{"formula": "a-InGaZnO4 cooled at a rate of 3 × 10¹² K/s", "case": "O atom (bonded to 1 In, 1 Ga and 2 Zn; 2.92 Å from the defect) at interstitial H (charge -1; as a hydroxyl; nearest metals Ga at 2.4 Å, Ga at 2.4 Å, Zn at 2.5 Å, In at 3.1 Å and In at 3.2 Å)", "xc": "r2SCAN", "remark": "such values missed their lab check; a learned potential made the glass; metals trap two of the electrons, and in HSE06 such forms are almost never as stable as charge +1; includes a lasting rearrangement of the glass", "¹⁷O quadrupolar coupling constant C_Q [MHz]": -2.64, "asymmetry parameter η of the electric field gradient tensor": 0.36}